Computed values

Formula & System & Functional & on-site IFC of Mo (isotropic) [eV/Å²] \\
\hline
InAs & Mo_{In}, q = +1, 2 unpaired spins & HSE06 & 13.1 \\